First-principles data

niobium phosphide (space group #109), freestanding 0.66-nm-thick (112)-oriented thin film, [11-1] transport at 300 K, asymmetrically terminated film of 6 atomic planes, Nb-terminated top side decorated with ordered H adatoms at an areal density of 3.4 nm⁻² by r2SCAN meta-GGA (remark: not checked against measurements; very sensitive to the Fermi level) → ballistic conductance per unit width 1.76 G₀/nm, ballistic Landauer conductance per cross-sectional area G/A 0.208 ×10¹⁵ S/m², ratio of ballistic conductance per cross-sectional area to that of the bulk 5.89, electrical conductivity normalized to the bulk value for the same constant relaxation time 3.59
OsAl (space group Pm-3m), free-standing 0.21 nm thick (110) film, 1 atomic layer, 300 K, current along [001] by RPBE on rescaled r2SCAN geometries (remark: not checked against measurements; the relaxation wasn't fully converged) → ballistic Landauer conductance per unit width at μ − E_F = -0.2 eV 4.77 G₀/nm, ballistic Landauer conductance per unit width at μ − E_F = -0.1 eV 4.48 G₀/nm, ballistic Landauer conductance per unit width at μ − E_F = +0.1 eV 3.44 G₀/nm, ballistic Landauer conductance per unit width at μ − E_F = +0.2 eV 3.49 G₀/nm
Pd2Al3 (space group #164), freestanding 0.63-nm-thick (11-20)-oriented thin film, number of atomic layers: 3, T: 300 K, transport axis: [0001] by RPBE on rescaled r2SCAN geometries (remark: not checked against measurements) → ballistic Landauer conductance per unit width at μ − E_F = -0.2 eV 5.94 G₀/nm, ballistic Landauer conductance per unit width at μ − E_F = -0.1 eV 6.15 G₀/nm, ballistic Landauer conductance per unit width at μ − E_F = +0.1 eV 5.44 G₀/nm, ballistic Landauer conductance per unit width at μ − E_F = +0.2 eV 4.57 G₀/nm
tantalum phosphide (space group #109), freestanding 3.04-nm-thick (112)-oriented thin film, Ta-terminated upper face, dissimilar lower face, 28 atomic layers, I ∥ [1-10] at 300 K by PBEsol on rescaled r2SCAN geometries (remark: not checked against measurements; functionals differ widely on its moments) → ballistic Landauer conductance per unit width at μ − E_F = -0.2 eV 4.13 G₀/nm, ballistic Landauer conductance per unit width at μ − E_F = -0.1 eV 4.69 G₀/nm, ballistic Landauer conductance per unit width at μ − E_F = +0.1 eV 3.88 G₀/nm, ballistic Landauer conductance per unit width at μ − E_F = +0.2 eV 5.21 G₀/nm